Simulation summary

monoclinic potassium lithium iridium oxide (K₃LiIrO₄) [C2/c, monoclinic], neutral missing potassium atom (9-fold site), simulation box of 36 atoms by r²SCAN => net spin moment of the cell 11 μB, largest spin moment on one atom 1.227 μB
Fr2GeAs2 [C2/c], neutral As vacancy, 30-atom cell by r²SCAN => net spin moment of the cell 1 μB, largest spin moment on one atom 0.168 μB
wurtz-stannite Cu₂HgSe₄Si, substitutional niobium impurity at the silicon site, 1/4 substitution by r²SCAN => net spin moment of the cell 0.997 μB, largest spin moment on one atom 0.605 μB
monoclinic ordered In₀.₃₇₅Al₀.₆₂₅N [Cm, monoclinic], neutral missing indium atom (site 3 of 3), simulation box of 48 atoms by optB88-vdW => net spin moment of the cell 3 μB, largest spin moment on one atom 0.588 μB
monoclinic magnesium gallium aluminum oxide (Mg₂Ga₃AlO₈) [C2/m, monoclinic], neutral missing magnesium atom, simulation box of 28 atoms by HLE17 => net spin moment of the cell 1.996 μB, largest spin moment on one atom 0.408 μB
rhombohedral lanthanum selenide (La₂Se₃) [R3̄c, rhombohedral], substitutional phosphorus impurity at the selenium site, 16.7% P substitution by PBEsol => net spin moment of the cell 1 μB, largest spin moment on one atom 0.277 μB
SbSeO, S substituting for Sb in a sheet, 1 in 10 by r²SCAN => net spin moment of the cell 1 μB, largest spin moment on one atom 0.316 μB
SrBiO2Cl [P21/m], neutral Cl vacancy, 30-atom cell by r²SCAN => net spin moment of the cell 1 μB, largest spin moment on one atom 0.035 μB
monoclinic strontium bismuth oxide (SrBi₂O₄) [C2/m, monoclinic], substitutional potassium impurity at the strontium site, 1/4 substitution by rVV10 => net spin moment of the cell 1 μB, largest spin moment on one atom 0.147 μB
NaSrGaF6 [P312], O substituting for F, 16.7% O by SCAN => net spin moment of the cell 1 μB, largest spin moment on one atom 0.544 μB
cubic barium yttrium gold oxide (Ba₂YAuO₆) [Fm3̄m, cubic], substitutional nitrogen impurity at the oxygen site, 1/24 substitution by r2SCAN+D3(BJ) => net spin moment of the cell 1 μB, largest spin moment on one atom 0.682 μB
monoclinic Ag₃Mn₃Na₃STe₅ [Cm, monoclinic], small pair separation by r2SCAN+rVV10 (remark: not the ground state) => net spin moment of the cell 30 μB, largest spin moment on one atom 4.556 μB
rhombohedral lithium scandium bismuth oxide (LiSc₂BiO₆) [R3, rhombohedral], neutral missing bismuth atom, simulation box of 40 atoms by PBEsol+U => net spin moment of the cell 5.003 μB, largest spin moment on one atom 0.586 μB
rhombohedral silver thallium bismuth chloride (Ag₂TlBiCl₆) [R3, rhombohedral], neutral missing silver atom (site 1 of 2), simulation box of 30 atoms by optB88-vdW (remark: doubtful) => net spin moment of the cell 0.393 μB, largest spin moment on one atom 0.080 μB
monoclinic scandium palladium silver oxide (Sc₃PdAg₃O₈) [C2/m, monoclinic], neutral missing scandium atom (site 1 of 2), simulation box of 30 atoms by r²SCAN => net spin moment of the cell 3 μB, largest spin moment on one atom 0.371 μB
calciotantite (CaO₁₁Ta₄), substitutional phosphorus impurity at the oxygen site (site 3 of 3), 1/22 substitution by r2SCAN+D3(BJ) => net spin moment of the cell 1 μB, largest spin moment on one atom 0.533 μB
ilmenite-type LiNbO₃, substitutional zinc impurity at the niobium site, 12.5% Zn substitution by TASK => net spin moment of the cell 2.998 μB, largest spin moment on one atom 0.577 μB
cubic AgBC₄N₄ [P4̄3m, cubic], substitutional hafnium impurity at the silver site, 1/4 substitution by PBEsol => net spin moment of the cell 1 μB, largest spin moment on one atom 0.183 μB
orthorhombic Rb-Cd-Pb compound Rb₂CdPb [Cmcm, orthorhombic], substitutional indium impurity at the lead site, 1/8 substitution by LDA (remark: doubtful) => net spin moment of the cell 0.001 μB
tetragonal Ge₂LaNbO₈ [I4̄, tetragonal], neutral missing germanium atom (site 2 of 2), simulation box of 60 atoms by TM => net spin moment of the cell 4 μB, largest spin moment on one atom 0.426 μB
orthorhombic CuGeO3 [Pmma], Na substituting for Ge, 1 in 6 by LDA+U (remark: not the ground state; doubtful: the moment doesn't fit the electron count, so bands are partly filled on this k-mesh) => net spin moment of the cell 3.645 μB, largest spin moment on one atom 0.702 μB
rhombohedral zinc tin fluoride (ZnSnF₆) [R3̄, rhombohedral], substitutional gallium impurity at the tin site, 1/4 substitution by r²SCAN => net spin moment of the cell 1 μB, largest spin moment on one atom 0.113 μB
triclinic Ba₄NO₅Sr₂ [P1, triclinic], mid pair by PBEsol => net spin moment of the cell 2 μB, largest spin moment on one atom 0.823 μB
alpha-MoO3 [Pnma], V substituting for Mo, 12.5% V by rVV10 (remark: doubtful: the moment doesn't fit the electron count, so bands are partly filled on this k-mesh) => net spin moment of the cell 0.733 μB, largest spin moment on one atom 0.256 μB